| formula | case | functional | remark | +1/-1 trap level above the germanium valence band edge [eV] |
|---|---|---|---|---|
| interstitial hydrogen near the interface between HfO2 and Ge(001) | 1.2 Å into the Ge from interface 2, the lower (001) face of Ge against HfO2, bonded to 1 O at charge +1, bonded to 1 O at charge -1 | TASK | one site in one model; includes a wider rearrangement of the stack; the H stays a proton, with its electrons on the stack's own atoms; its depth differs with its charge; the same calculation in HSE06 missed its lab check | 0.61 |